{"compound": "HfTi₂Mg", "space_group": "#123", "method": "r2SCAN meta-GGA", "formation energy [eV/atom]": 0.17}
{"compound": "YV2Ge2", "space_group": "I4/mmm", "method": "PET-OMat-S (machine-learned potential)", "formation energy [eV/atom]": -0.55}